Simulation summary

formula	space group	case	theory	remark	result
VRu$_{2}$IrO$_{8}$	Imm2, #44	at 10 GPa	DFT (PBEsol)	-	DOS near E$_{F}$ (about ±0.4 eV) 0.477 states/eV per atom
InBiGaAlSb4	Aem2	-1% biaxial strain in the (100) plane	DFT (PBEsol)	-	DOS near E$_{F}$ (about ±0.4 eV) 0.269 states/eV per atom; energy relative to the unstrained structure 1.305 meV per atom; mean in-plane normal stress in the tension-positive convention -0.578 GPa
TiMo$_{2}$NbS$_{8}$	P3m1, #156	ε$_{biax}$ = -1% in the (0001) plane	vdW-DF-C09	-	DOS near E$_{F}$ (about ±0.4 eV) 0.277 states/eV per atom
ScBN$_{2}$	Cm, #8	keeping the AlBN$_{2}$ lattice	DFT-LDA	-	DOS near E$_{F}$ (about ±0.4 eV) 0.200 states/eV per atom
TiTaO$_{4}$	Pmn2$_{1}$, #31	ε$_{biax}$ = -2% in the (100) plane	LAK	-	DOS near E$_{F}$ (about ±0.4 eV) 0.367 states/eV per atom; spin polarization near E$_{F}$ 46.29 %; largest local magnetic moment (spin contribution) 0.508 μ_B
Hf$_{2}$PtGa	Pmmm, #47	-	DFT (PBEsol)	-	DOS near E$_{F}$ (about ±0.4 eV) 0.831 states/eV per atom
La$_{2}$MnSb$_{4}$	P$\bar{4}$m2, #115	strained +3.6% in shear between [100] and [001]	DFT (PBEsol)	-	DOS near E$_{F}$ (about ±0.4 eV) 0.485 states/eV per atom; largest local magnetic moment (spin contribution) 3.179 μ_B; energy relative to the unstrained structure 3.291 meV per atom; shear stress component 1.108 GPa
Ta$_{3}$Nb$_{5}$N$_{8}$	Imm2, #44	-2.4% uniaxial strain parallel to [001]	LAK	-	DOS near E$_{F}$ (about ±0.4 eV) 0.146 states/eV per atom
Zr$_{2}$TiTaSi$_{8}$	P2, #3	strained +2.25% in shear between [100] and [010]	DFT (PBEsol)	-	DOS near E$_{F}$ (about ±0.4 eV) 0.260 states/eV per atom; energy relative to the unstrained structure 2.130 meV per atom; shear stress component 2.013 GPa
CrZr$_{4}$NbN$_{6}$	P$\bar{3}$m1, #164	keeping the CrTi$_{4}$NbN$_{6}$ lattice	DFT-LDA	-	DOS near E$_{F}$ (about ±0.4 eV) 0.315 states/eV per atom; spin polarization near E$_{F}$ 3.01 %; largest local magnetic moment (spin contribution) 1.581 μ_B
Mn$_{2}$CoNi	Pmmm, #47	ε$_{biax}$ = -2% in the (001) plane	DFT (PBEsol)	-	DOS near E$_{F}$ (about ±0.4 eV) 1.246 states/eV per atom; largest local magnetic moment (spin contribution) 1.927 μ_B; energy relative to the unstrained structure 13.25 meV per atom; mean in-plane normal stress in the tension-positive convention -10.23 GPa
Cd$_{3}$Zn$_{3}$S$_{5}$Se	Pmm2, #25	at 8 GPa	r2SCAN meta-GGA	doubtful	DOS near E$_{F}$ (about ±0.4 eV) 0.049 states/eV per atom